DFT results

At the GGA-PBEsol level, Na2GeSeTe in P21/m shows a ΔHf of -0.64 eV atom⁻¹.

At the vdW-DF3-opt1 level, ordered LiCl0.5I0.5 in I-42d (-1.5% biaxial strain in the (001) plane) shows a computed smallest valence-to-conduction band gap at the same k-point of 4.445 eV.

At the HSE level, NbCo4Al in F-43m (-1.5% uniaxial strain along [001]) shows a lowest optical-branch frequency at the BZ center (negative for an imaginary mode) of -45.74 cm^-1.

According to LDA, CuYTe2 in R3m (remark: doubtful: the gap is so narrow that the bands may be inverted) has a hole conductivity effective mass (directional harmonic mean) of 0.307 m_0.

At the r²SCAN+rVV10 level, Ti2PdNi3Al2 in P-4m2 shows an electronic DOS in a window of about ±0.2 eV centered on the Fermi energy of 0.795 states/eV per atom.

At the HISS+SOC level, LaHf2Ni in P4/mmm shows an electronic DOS in a window of about ±0.2 eV centered on the Fermi energy of 0.770 states/eV per atom.

According to SevenNet-l3i5 (machine-learned potential), NaAgF6 in R-3 (+2% uniaxial strain along [1-100]) has a volume per atom of 14.8 Å^3/atom.

At the SevenNet-l3i5 (machine-learned potential) level, VNb5N6 in R32 shows a volume per atom of 10.9 Å^3/atom.

At the HSE level, CrAlGa3 in R-3m shows a volume per atom of 17.6 Å^3/atom.

At the PET-OMat-S (machine-learned potential) level, Pd2AuAl in P4/mmm shows a volume per atom of 15.5 Å^3/atom.

According to rev-vdW-DF2, SiAsS in P-1 has an electron band mass of 0.45 m_0.

According to HSE, Sr2ScBiO6 in I4/m has a computed smallest valence-to-conduction band gap at the same k-point of 3.673 eV.

At the r²SCAN level, CaZrTi2O7 in C2 shows a hole conductivity effective mass (directional harmonic mean) of 2.224 m_0.

According to SevenNet-l3i5 (machine-learned potential), ZnIn2GeN4 in I-42m (remark: without LO-TO splitting) has a maximum zone-center phonon frequency (no LO-TO splitting) of 648 cm^-1.

According to HSE, divanadium nitride (V2N) in Pnnm has a lowest optical-branch frequency at the BZ center (negative for an imaginary mode) of 210.7 cm^-1.

At the PET-OMat-S (machine-learned potential) level, Li2SrTe2 in P-3m1 shows a bulk elastic modulus of 29 GPa.